{"formula": "Al3Nb", "sg": "I4/mmm", "case": "interstitial O next to a vacancy of Al, vacancy on the 4d Al site, D022 structure", "xc": "r2SCAN meta-GGA", "relaxation volume in a 256-site supercell [Å³]": 3.6, "nearest defect atom–Al distance [Å]": 1.88, "O defect to vacant-site-center distance [Å]": 2.05, "Bader charge of the O defect atom [e]": -1.87}
{"formula": "monoclinic gallia", "case": "Ca_Ga-F_O, lowest-energy configuration for each charge state", "xc": "HSEsol", "remark": "not checked against measurements", "defect relaxation volume for q = 0 [Å³]": 12.3, "dE_f/dε for biaxial strain in the (001) plane, tension positive, q = 0 [meV/%]": -227, "dE_f/dε (uniaxial stress ∥ [100], tensile ε > 0, q = 0) [meV/%]": -52}
{"formula": "wurtzite aluminum nitride", "case": "Ti_Al-Zr_Al, lowest-energy configuration for each charge state", "xc": "HSE06 hybrid DFT", "remark": "not checked against measurements", "V_rel (q = +1, E_F = VBM) [Å³]": 12.4, "relaxation volume ΔV_rel of the +1 charge state, Fermi energy at the conduction band edge [Å³]": 19.4, "slope of defect formation energy vs. (001) biaxial tensile strain, charge state +1, Fermi level at VBM [meV/%]": -281, "strain derivative of the defect formation energy for uniaxial stress along [100] (tensile strain positive), charge state +1, E_F at the VBM, minimum over defect orientations [meV/%]": -114, "max. dE_f/dε over orientations (uniaxial stress ∥ [100], tensile ε > 0, q = +1, E_F = E_VBM) [meV/%]": -93}
{"formula": "alpha-aluminium oxide", "case": "Ga_Al-Si_Al, lowest-energy configuration for each charge state", "xc": "DD-r²SCAN", "remark": "not checked against measurements", "V_rel (q = -1, E_F = VBM) [Å³]": 11.1, "relaxation volume ΔV_rel of the -1 charge state, Fermi energy at the conduction band edge [Å³]": 3.1, "slope of defect formation energy vs. (001) biaxial tensile strain, charge state -1, Fermi level at VBM [meV/%]": -468, "slope of defect formation energy vs. tensile strain, uniaxial stress along [100], charge -1, Fermi level at the valence band edge [meV/%]": -165}
{"formula": "monoclinic zirconium oxide", "case": "Al_Zr-C_O, lowest-energy configuration for each charge state", "xc": "HSE06 hybrid DFT", "remark": "not checked against measurements", "V_rel (q = +2, E_F = VBM) [Å³]": 1.4, "relaxation volume ΔV_rel of the +2 charge state, Fermi energy at the conduction band edge [Å³]": 0.3}
{"formula": "hexagonal gallium(III) nitride", "case": "Li_Ga-S_N, lowest-energy configuration for each charge state", "xc": "DD-r²SCAN", "remark": "not checked against measurements", "V_rel (q = -1, E_F = VBM) [Å³]": 10.8, "relaxation volume ΔV_rel of the -1 charge state, Fermi energy at the conduction band edge [Å³]": 4.7, "slope of defect formation energy vs. (001) biaxial tensile strain, charge state -1, Fermi level at VBM [meV/%]": -180, "strain derivative of the defect formation energy for uniaxial stress along [100] (tensile strain positive), charge state -1, E_F at the VBM, minimum over defect orientations [meV/%]": -67, "max. dE_f/dε over orientations (uniaxial stress ∥ [100], tensile ε > 0, q = -1, E_F = E_VBM) [meV/%]": -57}
{"formula": "zinc-blende ZnSe", "sg": "#216", "case": "Ti_Zn, lowest-energy configuration for each charge state", "xc": "r2SCAN meta-GGA", "remark": "not checked against measurements", "V_rel (q = +2, E_F = VBM) [Å³]": 14.5, "relaxation volume ΔV_rel of the +2 charge state, Fermi energy at the conduction band edge [Å³]": 35.5, "slope of defect formation energy vs. (001) biaxial tensile strain, charge state +2, Fermi level at VBM [meV/%]": -49, "slope of defect formation energy vs. tensile strain, uniaxial stress along [110], charge +2, Fermi level at the valence band edge [meV/%]": -25}
{"formula": "rhombohedral lanthanum aluminum oxide", "case": "P_i, at the lowest point of the migration energy curve", "xc": "r2SCAN meta-GGA", "remark": "rough, as the host's stress is far from linear; depends on the cell's size; a rival form or path lies close; not checked against measurements", "V_rel (q = -1, E_F = VBM) [Å³]": 30.3, "relaxation volume ΔV_rel of the -1 charge state, Fermi energy at the conduction band edge [Å³]": 31.2}
{"formula": "monoclinic hafnium dioxide", "sg": "#14", "case": "Ba_Hf-Nb_Hf, lowest-energy configuration for each charge state", "xc": "DD-r²SCAN", "remark": "not checked against measurements", "V_rel (q = -2, E_F = VBM) [Å³]": 18.1, "relaxation volume ΔV_rel of the -2 charge state, Fermi energy at the conduction band edge [Å³]": 15.6}
{"formula": "cubic yttrium(III) oxide", "sg": "#206", "case": "Fe_i, at the lowest point of the migration energy curve", "xc": "DFT (PBEsol)", "remark": "a rival form or path lies close; not checked against measurements", "defect relaxation volume for q = 0 [Å³]": 5.4}
{"formula": "tetragonal ZrSiO4 (zirconium orthosilicate)", "sg": "#141", "case": "La_Zr-H_i, lowest-energy configuration for each charge state", "xc": "HSEsol", "remark": "the pair may not be bound; not checked against measurements", "V_rel (q = -2, E_F = VBM) [Å³]": 19.7, "relaxation volume ΔV_rel of the -2 charge state, Fermi energy at the conduction band edge [Å³]": 11.6, "slope of defect formation energy vs. (001) biaxial tensile strain, charge state -2, Fermi level at VBM [meV/%]": -350, "strain derivative of the defect formation energy for uniaxial stress along [100] (tensile strain positive), charge state -2, E_F at the VBM, minimum over defect orientations [meV/%]": -182, "max. dE_f/dε over orientations (uniaxial stress ∥ [100], tensile ε > 0, q = -2, E_F = E_VBM) [meV/%]": -150}
{"formula": "cubic HfN (hafnium mononitride)", "sg": "#225", "case": "iodine trapped by the hafnium vacancy, iodine with 6 N and 12 Hf in its coordination shell", "xc": "r2SCAN meta-GGA", "remark": "rough, from a coarse k-mesh", "trace of the relaxation volume tensor [Å³]": 15.4}
{"formula": "zinc-blende gallium(III) phosphide", "case": "Ir_Ga, lowest-energy configuration for each charge state", "xc": "r2SCAN meta-GGA", "remark": "the spin is unsure; not checked against measurements", "V_rel (q = -1, E_F = VBM) [Å³]": -3.1, "relaxation volume ΔV_rel of the -1 charge state, Fermi energy at the conduction band edge [Å³]": 0.0, "slope of defect formation energy vs. (001) biaxial tensile strain, charge state -1, Fermi level at VBM [meV/%]": 19, "slope of defect formation energy vs. tensile strain, uniaxial stress along [110], charge -1, Fermi level at the valence band edge [meV/%]": 9}
{"formula": "4H-silicon carbide", "sg": "#186", "case": "S_C-F_i, lowest-energy configuration for each charge state", "xc": "DD-r²SCAN", "remark": "not checked against measurements", "V_rel (q = -1, E_F = VBM) [Å³]": 18.5, "relaxation volume ΔV_rel of the -1 charge state, Fermi energy at the conduction band edge [Å³]": 18.0, "slope of defect formation energy vs. (001) biaxial tensile strain, charge state -1, Fermi level at VBM [meV/%]": -460, "strain derivative of the defect formation energy for uniaxial stress along [100] (tensile strain positive), charge state -1, E_F at the VBM, minimum over defect orientations [meV/%]": -193, "max. dE_f/dε over orientations (uniaxial stress ∥ [100], tensile ε > 0, q = -1, E_F = E_VBM) [meV/%]": -166}
{"formula": "zinc-blende aluminum arsenide", "case": "V_Al-H_i, lowest-energy configuration for each charge state", "xc": "r2SCAN meta-GGA", "remark": "the spin is unsure; not checked against measurements", "defect relaxation volume for q = 0 [Å³]": -1.3, "dE_f/dε for biaxial strain in the (001) plane, tension positive, q = 0 [meV/%]": 6, "lowest slope of formation energy vs. tensile strain among defect orientations, uniaxial stress along [110], charge 0 [meV/%]": -12, "maximum ∂E_form/∂ε over orientations, uniaxial tension along [110] with lateral relaxation, charge state 0 [meV/%]": 18}
{"formula": "cubic BN (boron nitride)", "sg": "#216", "case": "Be_B-Mg_B, lowest-energy configuration for each charge state", "xc": "HSE06 hybrid DFT", "remark": "not checked against measurements", "defect relaxation volume for q = 0 [Å³]": 12.2, "minimum dE_f/dε over defect orientations for biaxial tensile strain in the (001) plane, charge state 0 [meV/%]": -532, "upper bound over defect orientations of the formation energy change per unit tensile biaxial strain in the (001) plane, defect charge 0 [meV/%]": -413, "lowest slope of formation energy vs. tensile strain among defect orientations, uniaxial stress along [110], charge 0 [meV/%]": -277, "maximum ∂E_form/∂ε over orientations, uniaxial tension along [110] with lateral relaxation, charge state 0 [meV/%]": -169}
{"formula": "HfZrO4 (HZO)", "sg": "#7", "case": "La_Hf-Mg_Hf, chemically ordered alloy, most stable configuration at every charge state", "xc": "HSE06 hybrid DFT", "remark": "the pair may not be bound; not checked against measurements", "V_rel (q = -3, E_F = VBM) [Å³]": 16.2, "relaxation volume ΔV_rel of the -3 charge state, Fermi energy at the conduction band edge [Å³]": 11.0, "slope of defect formation energy vs. (001) biaxial tensile strain, charge state -3, Fermi level at VBM [meV/%]": -264, "slope of defect formation energy vs. tensile strain, uniaxial stress along [100], charge -3, Fermi level at the valence band edge [meV/%]": -2}
{"formula": "wurtzite beryllia", "case": "V_Be-V_Be, lowest-energy configuration for each charge state", "xc": "HSE06 hybrid DFT", "remark": "the spin is unsure; not checked against measurements", "V_rel (q = -1, E_F = VBM) [Å³]": 5.4, "relaxation volume ΔV_rel of the -1 charge state, Fermi energy at the conduction band edge [Å³]": -2.6, "slope of defect formation energy vs. (001) biaxial tensile strain, charge state -1, Fermi level at VBM [meV/%]": -188, "strain derivative of the defect formation energy for uniaxial stress along [100] (tensile strain positive), charge state -1, E_F at the VBM, minimum over defect orientations [meV/%]": -75, "max. dE_f/dε over orientations (uniaxial stress ∥ [100], tensile ε > 0, q = -1, E_F = E_VBM) [meV/%]": -65}
{"formula": "cubic HfC (hafnium monocarbide)", "sg": "#225", "case": "B_i, B at its preferred site, with 3 C and 1 Hf in its coordination shell", "xc": "r2SCAN meta-GGA", "remark": "rough, from a coarse k-mesh", "trace of the relaxation volume tensor [Å³]": 7.4}
{"formula": "beta-silicon nitride", "case": "Ge_Si-P_Si, lowest-energy configuration for each charge state", "xc": "r2SCAN meta-GGA", "remark": "not checked against measurements", "V_rel (q = +1, E_F = VBM) [Å³]": 1.1, "relaxation volume ΔV_rel of the +1 charge state, Fermi energy at the conduction band edge [Å³]": 3.4, "slope of defect formation energy vs. (001) biaxial tensile strain, charge state +1, Fermi level at VBM [meV/%]": -43, "strain derivative of the defect formation energy for uniaxial stress along [100] (tensile strain positive), charge state +1, E_F at the VBM, minimum over defect orientations [meV/%]": -24, "max. dE_f/dε over orientations (uniaxial stress ∥ [100], tensile ε > 0, q = +1, E_F = E_VBM) [meV/%]": -3}
{"formula": "cubic boron arsenide", "case": "Cr_i, at the lowest point of the migration energy curve", "xc": "r2SCAN meta-GGA", "remark": "not checked against measurements", "V_rel (q = +1, E_F = VBM) [Å³]": 14.9, "relaxation volume ΔV_rel of the +1 charge state, Fermi energy at the conduction band edge [Å³]": 13.8}
{"formula": "rutile SnO2", "sg": "P42/mnm", "case": "Ga on Sn's site next to Nb on Sn's site, in its lowest form at each charge", "xc": "HSEsol", "remark": "not checked against measurements", "defect relaxation volume for q = 0 [Å³]": -6.5, "dE_f/dε for biaxial strain in the (001) plane, tension positive, q = 0 [meV/%]": 74, "dE_f/dε (uniaxial stress ∥ [100], tensile ε > 0, q = 0) [meV/%]": 15}
{"formula": "diamond-cubic Ge", "sg": "Fd-3m", "case": "Hg on Ge's site, in its lowest form at each charge", "xc": "r2SCAN meta-GGA", "V_rel (q = -2, E_F = VBM) [Å³]": 12.2, "relaxation volume ΔV_rel of the -2 charge state, Fermi energy at the conduction band edge [Å³]": -2.7, "slope of defect formation energy vs. (001) biaxial tensile strain, charge state -2, Fermi level at VBM [meV/%]": -71, "slope of defect formation energy vs. tensile strain, uniaxial stress along [110], charge -2, Fermi level at the valence band edge [meV/%]": -35}
{"formula": "Ta2N", "sg": "P-31m", "case": "Br trapped at a vacancy of Ta, Br next to 7 Ta and 4 N", "xc": "r2SCAN meta-GGA", "remark": "rough, from a coarse k-mesh", "trace of the relaxation volume tensor [Å³]": 6.4}
{"formula": "rock-salt tantalum monocarbide", "sg": "#225", "case": "S_Ta", "xc": "r2SCAN meta-GGA", "remark": "not checked against measurements", "trace of the relaxation volume tensor [Å³]": 0.4, "strain derivative of the formation energy under tensile biaxial strain in the (001) plane [meV/%]": -14, "strain derivative of the defect formation energy under uniaxial tension along [100] [meV/%]": -6}
{"formula": "gallium antimonide-I", "case": "Sc_Ga, lowest-energy configuration for each charge state", "xc": "HSE06 hybrid DFT", "remark": "not checked against measurements", "defect relaxation volume for q = 0 [Å³]": 15.2, "dE_f/dε for biaxial strain in the (001) plane, tension positive, q = 0 [meV/%]": -59, "dE_f/dε (uniaxial stress ∥ [110], tensile ε > 0, q = 0) [meV/%]": -28}
{"formula": "zinc-blende indium(III) phosphide", "sg": "#216", "case": "Be_i, at the lowest point of the migration energy curve", "xc": "r2SCAN meta-GGA", "remark": "a rival form or path lies close; this method missed its lab check", "V_rel (q = +2, E_F = VBM) [Å³]": 11.8, "relaxation volume ΔV_rel of the +2 charge state, Fermi energy at the conduction band edge [Å³]": 39.2}
{"formula": "ZB gallium(III) arsenide", "case": "Si_i, at the lowest point of the migration energy curve", "xc": "HSE06 hybrid DFT", "remark": "a rival form or path lies close; the same calculation in r2SCAN missed its lab check", "defect relaxation volume for q = 0 [Å³]": 26.5}
{"formula": "hexagonal Ta5N6", "sg": "#193", "case": "hydrogen trapped by the tantalum vacancy, energetically most favorable Ta site, H adjacent to 1 N", "xc": "r2SCAN meta-GGA", "remark": "the real crystal is probably full of vacancies, unlike this ideal one; rough, from a coarse k-mesh", "trace of the relaxation volume tensor [Å³]": -2.4}
{"formula": "α-quartz germanium oxide", "sg": "#152", "case": "Mo_i, at the lowest point of the migration energy curve", "xc": "DFT (PBEsol)", "remark": "a rival form or path lies close; not checked against measurements", "V_rel (q = +2, E_F = VBM) [Å³]": 23.7, "relaxation volume ΔV_rel of the +2 charge state, Fermi energy at the conduction band edge [Å³]": 33.7}
{"formula": "diamond cubic Si", "sg": "Fd-3m", "case": "Au on Si's site next to Sn on Si's site, in its lowest form at each charge", "xc": "DD-r²SCAN", "remark": "the spin is unsure", "defect relaxation volume for q = 0 [Å³]": 13.7, "minimum dE_f/dε over defect orientations for biaxial tensile strain in the (001) plane, charge state 0 [meV/%]": -168, "upper bound over defect orientations of the formation energy change per unit tensile biaxial strain in the (001) plane, defect charge 0 [meV/%]": -77, "lowest slope of formation energy vs. tensile strain among defect orientations, uniaxial stress along [110], charge 0 [meV/%]": -150, "maximum ∂E_form/∂ε over orientations, uniaxial tension along [110] with lateral relaxation, charge state 0 [meV/%]": -2}
{"formula": "wurtzite zinc(II) oxide", "case": "N_O-Zn_i, lowest-energy configuration for each charge state", "xc": "HSEsol", "remark": "not checked against measurements", "V_rel (q = +2, E_F = VBM) [Å³]": 15.9, "relaxation volume ΔV_rel of the +2 charge state, Fermi energy at the conduction band edge [Å³]": 20.5, "slope of defect formation energy vs. (001) biaxial tensile strain, charge state +2, Fermi level at VBM [meV/%]": -204, "strain derivative of the defect formation energy for uniaxial stress along [100] (tensile strain positive), charge state +2, E_F at the VBM, minimum over defect orientations [meV/%]": -74, "max. dE_f/dε over orientations (uniaxial stress ∥ [100], tensile ε > 0, q = +2, E_F = E_VBM) [meV/%]": -46}